DFT (r2SCAN) run on Ti5Sn3S [P63/mcm] finished: phonon-limited resistivity at 300 K along the best direction in r2SCAN = 46.36 μΩ cm, ratio of the highest to the lowest resistivity by direction in r2SCAN = 2.13, phonon-limited resistivity at 77 K by Ziman's formula in r2SCAN = 9.26 μΩ cm, rise of the phonon-limited resistivity with temperature at 300 K in r2SCAN = 0.377 % per K, Drude lifetime of the electrons at 300 K in r2SCAN = 12.2 fs, plasma energy in r2SCAN = 2.37 eV
DFT (r2SCAN) run on CaNiGeN [P4/nmm] finished: phonon-limited resistivity at 300 K along the best direction in r2SCAN = 23.72 μΩ cm
DFT (r2SCAN) run on L21 AlNi₂Sc finished: phonon-limited resistivity at 300 K along the best direction in r2SCAN = 13.44 μΩ cm, ratio of the highest to the lowest resistivity by direction in r2SCAN = 1, phonon-limited resistivity at 77 K by Ziman's formula in r2SCAN = 2.31 μΩ cm, rise of the phonon-limited resistivity with temperature at 300 K in r2SCAN = 0.36 % per K, Drude lifetime of the electrons at 300 K in r2SCAN = 12.4 fs, plasma energy in r2SCAN = 5.41 eV
DFT (r2SCAN) run on CaCu4In [F-43m] finished: phonon-limited resistivity at 300 K along the best direction in r2SCAN = 14.54 μΩ cm